Simulation summary

Crystal; Symmetry; System; Method; Remark; Result
SrSnSSe; Pmm2; -; LMBJ; -; theoretical smallest direct gap 0.664 eV
Ca2Rh3Mg; R-3m; -; DFT (r2SCAN); without LO-TO splitting; highest zone-center phonon frequency 344 cm-1
Sc2SnSe; R-3m; -; AM05; -; volume 21.7 Å³/atom
RbScO2; P63/mmc; [1-100] axis strained uniaxially by +2%; AM05; -; "mean electronic relative permittivity 4.090; long-wavelength refractive index (mean over directions) 2.022"
HfGeO4; I-4m2; -; LMBJ; -; mean electron effective mass 0.65 m_e
Na2Mg2PAs; P4mm; -; PBEsol+D3(BJ); -; theoretical band gap 1.29 eV
Ba2Y2LiAg3; I4mm; -; hybrid DFT (HSE06); -; volume 29.6 Å³/atom
ordered Ta1.5Nb2.5Au; Amm2; pressure: 2 GPa; hybrid DFT (HSE06); -; volume 17.5 Å³/atom
WMoSi2; Imm2; -; hybrid DFT (HSE06); without LO-TO splitting; highest zone-center phonon frequency 440 cm-1
Te3SeO8; C2; pressure: 2 GPa; hybrid DFT (HSE06); without LO-TO splitting; highest zone-center phonon frequency 852 cm-1
BeMg3Se4; I-42m; -; DFT (r2SCAN); -; hole mass (harmonic mean over directions) 0.524 m_e
Co3GaAl2; P4/mmm; -; MACE-MPA-0 (machine-learned potential); -; bulk modulus 186 GPa
Ca2TiO4; Pbam; -; DFT-PBEsol; -; formation energy -3.16 eV/atom
Sm6Zn2CuAl3; Cmmm; -; DFT-PBEsol; -; theoretical band gap 0.00 eV
Ga2SiSe; I-42d; +1% biaxial strain in the (100) plane; SevenNet-l3i5 (machine-learned potential); -; volume 24.9 Å³/atom
ordered Mg0.5Zn0.5S0.25Te0.75; Pmm2; -; DFT (r2SCAN); -; mean electron effective mass 0.19 m_e